Simulation summary

[MACE-MPA-0 (machine-learned potential)] ordered Cd0.125Zn0.875S0.75Se0.25 [P3m1]: bulk modulus B_0 = 63 GPa
[SevenNet-0 (machine-learned potential)] Rb2LaInTe4 [P2/m]: bulk modulus B_0 = 21 GPa
[DD-r2SCANH] C7H5IO2 [P2_1], P = 1.5 GPa: computed band-gap energy = 3.69 eV
[EAM (force field)] MoPt12 [Im-3]: bulk modulus B_0 = 224 GPa
[DFT (r2SCAN)] Ti4SnC2Se [P-6m2]: volume per atom = 14.2 Å³/atom
[PBEsol+DMFT] MnFe5Ni2 [P4_2/mmc]: largest screened d-shell local moment in the paramagnetic phase = 2.819 Bohr magnetons, largest instantaneous d-shell magnetic moment = 3.222 Bohr magnetons
[DFT-PBEsol] In5Ga3S8 [Pm] (remark: doubtful): harmonic mean of the directional hole effective masses = 0.567 m₀
[TM] Ba5YC6 [C2/m], P = 2 GPa: density of states within about 0.4 eV of the Fermi energy = 1.125 states/eV per atom
[DFT-PBEsol] ordered W0.5Mo0.5Pd2 [P4/mmm], sheared by +3% between the [001] and [110] axes: density of states within about 0.2 eV of the Fermi energy = 0.752 states/eV per atom, elastic strain energy = 5.059 meV atom⁻¹, σ_shear = 3.792 GPa
[HSEsol] Pd3Cu2In2 [R-3m]: volume per atom = 15.4 Å³/atom
[r2SCANh] ZnGaAsS [R3m], biaxial ε_∥ = +1.6%, (0001) plane: computed band-gap energy = 1.87 eV
[hybrid DFT (HSE06)] SrPtO3 [Cmcm]: computed band-gap energy = 2.84 eV
[DFT (r2SCAN)] HfSe3 (hafnium triselenide) [P2_1/m], (001) in-plane biaxial strain of -3%, no out-of-plane cell relaxation: index of refraction n for 193 nm light = 2.080, Im(ñ) at 193 nm = 2.273
[PET-OMat-S+D3(BJ) (machine-learned potential)] Rb2SeCl4Br2 [I4/mmm]: G_H = 8.04 GPa, Young's modulus E in the Hill approximation = 20.27 GPa, elastic modulus C11 = 25.18 GPa, elastic modulus C12 = 6.63 GPa, elastic modulus C13 = 10.74 GPa, elastic modulus C33 = 20.54 GPa
[hybrid DFT (HSE06)] ordered Mg0.5Cd0.5S0.75Te0.25 [R3m]: computed minimum direct energy gap = 1.396 eV
[LAK] Sc2TiInO6 [R3], P = 4 GPa: density of states within about 0.2 eV of the Fermi energy = 0.362 states/eV per atom, spin polarization near the Fermi level = 100 %, maximum site-projected spin moment = 0.790 Bohr magnetons
[HSE06+D3] IF5 (iodine pentafluoride) [Cmc2_1], P = 3 GPa: longest I–X distance (X = first-shell neighbor) = 1.925 Å, relative volume change = -15.42 %
[HSE06+D3(BJ)] ordered In0.375Ga0.625Se0.625S0.375 [P3m1], biaxial ε_∥ = -1.5%, (0001) plane: computed minimum direct energy gap = 2.004 eV
[MS2] LaZrNbO6 [P-31c] (remark: doubtful): harmonic mean of the directional hole effective masses = 1.875 m₀
[PBEsol+D3] Ge3As2Sb [C2/m], biaxial ε_∥ = +1.5%, (001) plane (remark: doubtful: it relaxed to a cell whose proportions differ from the given one's by over 8%): elastic strain energy = 4.499 meV atom⁻¹, average in-plane stress (tensile positive) = 1.864 GPa
[SevenNet-l3i5 (machine-learned potential)] CoRu5Sn6 [C2/m]: G_H = 33.73 GPa, Young's modulus E in the Hill approximation = 93.29 GPa, Voigt-Reuss-Hill Poisson ratio ν_VRH = 0.383, longitudinal wave velocity of the polycrystalline aggregate = 4.423 km/s, transverse sound velocity v_t of the polycrystalline aggregate = 1.927 km/s, elastic-constant Debye temperature T_D = 240.9 K
[PBEsol+DMFT] MnAuPd [I4mm] (remark: not the ground state): computed band-gap energy = 0.00 eV
[r2SCAN+D3(BJ)] Nb2Sn3S10 [C2/m]: volume per atom = 22.4 Å³/atom
[GW (G0W0 from r2SCAN)] YSiO [R-3m]: computed minimum direct energy gap = 1.565 eV, median energy of optical transitions = 4.542 eV
[TASK] Sc2Zn2O5 [P-3m1]: conduction-band effective mass = 0.53 m₀
[r2SCAN+D3(BJ)] LaAgGa [P6_3/mmc]: volume per atom = 23.6 Å³/atom
[PET-OMat-S (machine-learned potential)] BeHgCuSe3 [Imm2]: G_H = 20.35 GPa, Young's modulus E in the Hill approximation = 54.74 GPa, Voigt-Reuss-Hill Poisson ratio ν_VRH = 0.345, longitudinal wave velocity of the polycrystalline aggregate = 3.683 km/s, transverse sound velocity v_t of the polycrystalline aggregate = 1.792 km/s, elastic-constant Debye temperature T_D = 213.1 K
[DFT-PBEsol] bornhardtite (tricobalt tetraselenide): computed band-gap energy = 0.00 eV
[DFT-PBEsol] CoPt6Mn5 [Cmmm]: density of states within about 0.4 eV of the Fermi energy = 0.957 states/eV per atom, spin polarization near the Fermi level = 10.01 %, maximum site-projected spin moment = 3.594 Bohr magnetons
[DFT-PBEsol] Mn3IrRhSe8 [Cm], P = 1 GPa (remark: not the ground state): unit cell dimension a = 12.23 Å, b-axis lattice constant = 7.174 Å, lattice constant c = 6.121 Å, density = 7.044 g cm⁻³, nearest-neighbor distance averaged over all atoms = 2.464 Å, shortest Ir–neighbor distance in the first coordination shell = 2.471 Å
[r2SCAN+D3(BJ)] TaW3S4Te4 [Pm]: mean distance d_avg of the 6 nearest atoms from the W site = 2.574 Å
[rev-vdW-DF2] ordered W0.25Mo0.75Se2 [P-6m2], (0001) in-plane biaxial strain of -3%, no out-of-plane cell relaxation: conduction-band effective mass = 0.44 m₀